First-principles data

r2SCAN+rVV10 gives Cl5GeTaY3 [Pm] a ρ_calc of 4.74 g/cm^3, a formation energy with respect to competing phases of 68 meV atom⁻¹, a cohesive energy of 5.19 eV per atom and a total DOS at the Fermi energy of 0.13 per eV per atom.

LDA predicts that VSe2 (vanadium(IV) selenide) [P-3m1] has a ρ_calc of 6.38 g/cm^3, a formation energy with respect to competing phases of -43 meV atom⁻¹ and a total DOS at the Fermi energy of 0.78 per eV per atom.

r2SCAN+rVV10 predicts that As2Cr2Mg [P4_2/nmc] has a ρ_calc of 4.50 g/cm^3, a formation energy with respect to competing phases of 239 meV atom⁻¹, a cohesive energy of 3.33 eV per atom and a total DOS at the Fermi energy of 0.59 per eV per atom.

r²SCAN gives CCrMn2Ti3 [Fd-3m] a ρ_calc of 5.58 g/cm^3, a formation energy with respect to competing phases of 19 meV atom⁻¹, a cohesive energy of 4.88 eV per atom and a total DOS at the Fermi energy of 0.47 per eV per atom.

r²SCAN gives Ti15TaN16S8 [P3m1] a ρ_calc of 4.72 g/cm^3, a formation energy with respect to competing phases of 33 meV atom⁻¹, a cohesive energy of 6.06 eV per atom and a total DOS at the Fermi energy of 0.10 per eV per atom.

r²SCAN gives Ag5F16K3 [P422] a ρ_calc of 4.25 g/cm^3, a formation energy with respect to competing phases of 10 meV atom⁻¹ and a cohesive energy of 3.04 eV per atom.

r²SCAN predicts that O5PdRuY [C2/c] has a ρ_calc of 5.87 g/cm^3, a formation energy with respect to competing phases of 264 meV atom⁻¹ and a cohesive energy of 5.21 eV per atom.

r²SCAN gives CMn3V [P4/mmm] a ρ_calc of 6.13 g/cm^3, a formation energy with respect to competing phases of 84 meV atom⁻¹, a cohesive energy of 4.57 eV per atom and a total DOS at the Fermi energy of 0.44 per eV per atom.